DFT results

| Formula | Space group | Theory | Result |
|---|---|---|---|
| Ge3Se2S | C2/m | DFT-HSE06 | calculated minimum vertical gap between the valence and conduction bands 0.16 eV; calculated E_gap with SO coupling 0.13 eV; calculated min. direct gap (incl. SOC) 0.13 eV |
| Ti2Ni2In | P42/mnm | DFT-r2SCAN | absorption cross section per unit volume of a small sphere in water from 400 to 700 nm 13 μm²/μm³; absorption cross section per unit volume of a small sphere in water from 700 to 1350 nm 3.9 μm²/μm³ |
| K4Pb9 | P21/m | DFT-r2SCAN | potassium 3p occupation number per atom 6.0; occupied K 3p band center relative to the valence band maximum -15.81 eV; lead 6s occupation number per atom 1.7; occupied Pb 6s band center relative to the valence band maximum -8.34 eV; lead 6p occupation number per atom 2.5; occupied Pb 6p band center relative to the valence band maximum -2.18 eV |
| FePtAl | Cmcm | DFT-r2SCAN | principal EFG component Vzz at the Fe site 4.00 ×10²¹ V/m²; electric field gradient asymmetry η at the iron nucleus 0.29; principal EFG component Vzz at the Al site 0.64 ×10²¹ V/m²; electric field gradient asymmetry η at the aluminum nucleus 0.85; magnitude of CQ(Al) 2.27 MHz; highest pure quadrupole resonance frequency of aluminum 0.615 MHz |
| LaPd2Bi | P63/mmc | DFT-r2SCAN | product of resistivity and electron mean free path along the least favourable axis 25.4 ×10⁻¹⁶ Ω m² |
| C12H4F4I2N2 | P-1 | r²SCAN+rVV10 | density-of-states mass of conduction electrons 5.4 m_e; effective density of states at the conduction band edge at room temperature 3.1e+20 cm^-3; energy separation to the next conduction band 0.00 eV; effective mass of holes 6.2 m_e; mdh* 3.7 m_e; effective density of states at the valence band edge at room temperature 1.8e+20 cm^-3 |
| LaRhPdSnSb | P4/nmm | DFT-r2SCAN | calculated E_gap 0.0 eV |
| Cr3FeAs4 | P2/m | DFT-r2SCAN | magnetization M 0.8 μB/atom |